## monoclinic HfO₂, hafnium-site osmium (OsHf), net spin 3 μB at charge +1 and 2 μB at charge 0
DD-r²SCAN results
(+/0) defect level above the top of the valence band: 3.09 eV
(+/0) defect level below the bottom of the conduction band: 3.49 eV

## 4H-SiC (space group P6₃mc), carbon-site cobalt (CoC), on the 2a site with 4 Si neighbours at a mean 1.89 Å
DD-RSH-CAM results
remark: less sure for a partly filled d or f shell; this method missed its lab check
(3+/2+) defect level above the top of the valence band: 0.66 eV
(3+/2+) defect level below the bottom of the conduction band: 2.68 eV
(2+/+) defect level above the top of the valence band: 1.55 eV
(2+/+) defect level below the bottom of the conduction band: 1.79 eV